Computed values

Compound, Symmetry, Case, Method, Remark, Principal ¹⁷O hyperfine value (smallest in size) [MHz], Principal ¹⁷O hyperfine value (middle in size) [MHz], Principal ¹⁷O hyperfine value (largest in size) [MHz], Core-polarization part of the isotropic ¹⁷O hyperfine coupling [MHz]
α-quartz silica, No. 154, "C_O–Cu_i pair, charge +1, spin 1, about C1 symmetry, nucleus: O with 2 Si at 1.61 to 1.62 Å, 2.7 Å from the atom with the most spin", HSE06, the ground state is unsure, -8.83, -9.66, -16.4, 1.95
hafnia, No. 29, "H_i–H_i pair, charge +1, spin 1/2, about C1 symmetry, nucleus: O with 1 H at 1.04 Å and 3 Hf at 2.11 to 2.32 Å, 1.04 Å from the atom with the most spin", HSE06, this charge is never the stable one; the electron may be partly the host's own, -92.8, -93.3, -140, 11.6